First-principles data

crystal, symmetry, case, functional, remark, result
rhombohedral Y2IrNi3, R-3m, "cobalt-for-iridium substitution (Co_Ir), 1 in 4", MS-PBEl, -, electronic DOS in a window of about ±0.4 eV centered on the Fermi energy 0.823 states/eV per atom; spin polarization around the Fermi energy -13.54 %; net spin magnetization integrated over the cell 2.084 Bohr magnetons; largest single-site spin moment (m_max) 1.182 Bohr magnetons
orthorhombic TaRhNi2, Amm2, "neutral nickel vacancy (V_Ni) (site 2 of 3), 32-atom cell", r2SCAN+SOC, -, electronic DOS in a window of about ±0.4 eV centered on the Fermi energy 0.461 states/eV per atom
cubic Pd2CuAs, Fm-3m, "lithium-for-copper substitution (Li_Cu), 1 in 8", DFT-r2SCAN, -, electronic DOS in a window of about ±0.4 eV centered on the Fermi energy 0.399 states/eV per atom
orthorhombic Sc2RhGa8, Cmmm, "neutral gallium vacancy (V_Ga) (site 2 of 3), 33-atom cell", DFT-HSE06, -, electronic DOS in a window of about ±0.4 eV centered on the Fermi energy 0.285 states/eV per atom
tetragonal TaNbRu5Co, P4/mmm, -, DFT-r2SCAN, -, electronic DOS in a window of about ±0.4 eV centered on the Fermi energy 1.060 states/eV per atom
Zr4Bi3, I-43d, "Cd substituting for Bi, 1 in 12", DFT-HSE06, -, electronic DOS in a window of about ±0.4 eV centered on the Fermi energy 0.545 states/eV per atom
monoclinic PdAu3In2, C2/m, "cadmium-for-gold substitution (Cd_Au) (next to 8 Au, 3 In and 1 Pd), 1 in 18", DFT-PBEsol, -, electronic DOS in a window of about ±0.4 eV centered on the Fermi energy 0.315 states/eV per atom
ScZr6N8, Fm-3m, -, DFT-PBEsol, doubtful, electronic DOS in a window of about ±0.4 eV centered on the Fermi energy 0.172 states/eV per atom
tetragonal In5Sn3, P4/mmm, "neutral indium vacancy (V_In) (site 1 of 3), 32-atom cell", DFT-PBEsol, doubtful, electronic DOS in a window of about ±0.4 eV centered on the Fermi energy 0.470 states/eV per atom
VMoNi12In2, I4/mmm, -, DFT-r2SCAN, -, electronic DOS in a window of about ±0.4 eV centered on the Fermi energy 0.737 states/eV per atom
Co2Cu2Al3, Cm, -, DFT-HSE06, -, electronic DOS in a window of about ±0.4 eV centered on the Fermi energy 0.191 states/eV per atom; spin polarization around the Fermi energy -2.29 %; largest single-site spin moment (m_max) 1.818 Bohr magnetons
monoclinic SrZnSn2, P21/m, -, r2SCAN+SOC, -, electronic DOS in a window of about ±0.4 eV centered on the Fermi energy 0.231 states/eV per atom
tetragonal YPd5Si, P4/mmm, "neutral palladium vacancy (V_Pd) (11-fold site), 28-atom cell", DFT-r2SCAN, -, electronic DOS in a window of about ±0.4 eV centered on the Fermi energy 0.182 states/eV per atom
Ca2RhPt3Ga4, P-4m2, "neutral C interstitial, 30-atom cell", r2SCAN+D3(BJ), -, electronic DOS in a window of about ±0.4 eV centered on the Fermi energy 0.429 states/eV per atom
tetragonal Y5Sc3, P4mm, "neutral interstitial yttrium (Y_i), 32-atom cell", DFT-HSE06, -, electronic DOS in a window of about ±0.4 eV centered on the Fermi energy 1.261 states/eV per atom
monoclinic ordered NbRhAs0.75P0.25, Pm, -, optB86b-vdW, -, electronic DOS in a window of about ±0.4 eV centered on the Fermi energy 0.648 states/eV per atom
tetragonal Y2PdAu3Ga4, P-4m2, -, DFT-PBEsol, -, electronic DOS in a window of about ±0.4 eV centered on the Fermi energy 0.479 states/eV per atom
Hf5C4N, C2/m, "neutral Hf vacancy (next to 4 C and 2 N), 30-atom cell", BEEF-vdW, -, electronic DOS in a window of about ±0.4 eV centered on the Fermi energy 0.228 states/eV per atom
trigonal Ti6Al2N, P-3m1, -, DFT-PBEsol, -, electronic DOS in a window of about ±0.4 eV centered on the Fermi energy 0.990 states/eV per atom
tetragonal Ir2Zn2B, P4/mbm, "neutral zinc vacancy (V_Zn), 40-atom cell", DFT-HSE06, -, electronic DOS in a window of about ±0.4 eV centered on the Fermi energy 0.255 states/eV per atom
CuAl2-type iron digermanide, -, "rhodium-for-germanium substitution (Rh_Ge), 1 in 16", DFT-r2SCAN, -, electronic DOS in a window of about ±0.4 eV centered on the Fermi energy 0.469 states/eV per atom; spin polarization around the Fermi energy -18.80 %; net spin magnetization integrated over the cell 15.02 Bohr magnetons; largest single-site spin moment (m_max) 2.241 Bohr magnetons
rhombohedral Sc4AgCu2Al, R-3m, "neutral scandium vacancy (V_Sc) (8-fold site), 32-atom cell", r2SCAN+SOC, -, electronic DOS in a window of about ±0.4 eV centered on the Fermi energy 0.703 states/eV per atom
monoclinic Pd11In5, P2/m, -, r2SCAN+SOC, -, electronic DOS in a window of about ±0.4 eV centered on the Fermi energy 0.349 states/eV per atom
trigonal Co2Ga2Ge, P-3m1, "tin-for-gallium substitution (Sn_Ga), 1 in 12", HISS, -, electronic DOS in a window of about ±0.4 eV centered on the Fermi energy 0.378 states/eV per atom
In6As5Sb, P-1, "neutral Li interstitial, 24-atom cell", DFT-PBEsol, -, electronic DOS in a window of about ±0.4 eV centered on the Fermi energy 0.432 states/eV per atom
hexagonal Ti2Co3Ge, P63/mmc, -, DFT-HSE06, -, electronic DOS in a window of about ±0.4 eV centered on the Fermi energy 0.606 states/eV per atom
orthorhombic ordered Ta0.6Nb0.4C, Immm, "neutral carbon vacancy (V_C) (site 1 of 3), 50-atom cell", r2SCAN+rVV10, -, electronic DOS in a window of about ±0.4 eV centered on the Fermi energy 0.332 states/eV per atom
HfTi5AlC3, R3m, -, rev-vdW-DF2, -, electronic DOS in a window of about ±0.4 eV centered on the Fermi energy 0.513 states/eV per atom
orthorhombic In7Sn5, Pmm2, "aluminum-for-tin substitution (Al_Sn) (next to 6 In and 6 Sn), 6.67% Al", DFT-PBEsol, doubtful: it relaxed to a cell whose proportions differ from the given one's by over 8%, electronic DOS in a window of about ±0.4 eV centered on the Fermi energy 0.463 states/eV per atom
Sr5Ga2Bi, I4/mcm, "Sn substituting for Ga (site 2 of 2), 25% Sn", DFT (LDA), -, electronic DOS in a window of about ±0.4 eV centered on the Fermi energy 0.731 states/eV per atom
NiAs-type TiSe, P63/mmc, "Na substituting for Ti, 1 in 18", DFT-r2SCAN, -, electronic DOS in a window of about ±0.4 eV centered on the Fermi energy 0.741 states/eV per atom
cubic BaFe4Sb12, Im-3, -, DFT-HSE06, -, electronic DOS in a window of about ±0.4 eV centered on the Fermi energy 0.310 states/eV per atom; spin polarization around the Fermi energy 26.19 %; largest single-site spin moment (m_max) 1.946 Bohr magnetons